B3LYP-D4/C-PCM with 12 explicit outer waters predicts that aqueous-phase [CrF₂(OH)(H₂O)₃] (octahedral, S = 3/2) has an average first-shell Cr–F distance of 1.917 Å, a mean Cr–OH bond distance of 1.939 Å, a mean Cr–O(H2O) bond length of 2.036 Å, a number of solute–H···OH₂ hydrogen bonds to the outer waters of 6 and a number of solute–outer water hydrogen bonds with the solute as acceptor of 6.

B3LYP-D4/C-PCM with 12 explicit outer waters gives the aqueous species CrF₃(OH)₂(H₂O)²⁻ (octahedral, S = 3/2) an average first-shell Cr–F distance of 1.952 Å, a mean Cr–OH bond distance of 1.953 Å, a mean Cr–O(H2O) bond length of 2.099 Å, a number of solute–H···OH₂ hydrogen bonds to the outer waters of 4 and a number of solute–outer water hydrogen bonds with the solute as acceptor of 10.

B3LYP-D4/C-PCM with 12 explicit outer waters predicts that [CrF(H₂O)₅]⁺(aq) (octahedron, 2S+1 = 5) has an average first-shell Cr–F distance of 1.978 Å, a mean Cr–O(H2O) bond length of 2.283 Å, a number of solute–H···OH₂ hydrogen bonds to the outer waters of 10 and a number of solute–outer water hydrogen bonds with the solute as acceptor of 6.

B3LYP-D4/C-PCM with 12 explicit outer waters predicts that aqueous-phase [CrF(OH)₂(H₂O)₃] (octahedral, S = 3/2) has an average first-shell Cr–F distance of 1.919 Å, a mean Cr–OH bond distance of 1.946 Å, a mean Cr–O(H2O) bond length of 2.062 Å, a number of solute–H···OH₂ hydrogen bonds to the outer waters of 7 and a number of solute–outer water hydrogen bonds with the solute as acceptor of 6.